Calculated properties

At the PBE0-D3(BJ)//ωB97X-D3(BJ) level, the gas-phase dissociative electron attachment e⁻ + MgCl(NHMe) → MgCl + NHMe⁻ (remark: not checked against measurements) shows a thermodynamic threshold (T = 0 K) of 2.63 eV. According to r²SCAN-D4//ωB97X-D3(BJ), the gas-phase electron-impact dissociative ionization NbF₂Cl₂ + e⁻ → F⁺ + NbFCl₂ + 2e⁻ (remark: not checked against measurements) has a thermodynamic threshold (T = 0 K) of 23.21 eV. At the r²SCAN-D4//ωB97X-D3(BJ) level, the gas-phase dissociative electron attachment e⁻ + HfEt(NMe2)3 → Hf(NMe2)3⁻ + C2H5 (remark: not checked against measurements) shows a thermodynamic threshold (T = 0 K) of 2.86 eV. At the r²SCAN-D4//ωB97X-D3(BJ) level, the gas-phase electron-impact dissociative ionization RuH(CO)₂ + e⁻ → H⁺ + Ru(CO)₂ + 2e⁻ (remark: not checked against measurements) shows a thermodynamic threshold (T = 0 K) of 16.27 eV.